Computed values

## Ni₆In₂N (Fm-3m, cubic), Ge-for-In substitution (Ge_In), 1/8 substitution
HSE results
substitutional energy: 0.01 eV